Simulation summary

With HSE06, we obtain for BaCuGaSi2 (I-4m2) a density of states within about 0.2 eV of the Fermi level of 0.168 states/eV per atom.